A15 Ta3Sn, -3.6% biaxial strain in the (001) plane, other dimensions held / HSE12s / density of states within about 0.2 eV of the Fermi level: 0.798 states/eV per atom / energy relative to the unstrained cell: 78.26 meV/atom / mean in-plane stress, positive in tension: -20.27 GPa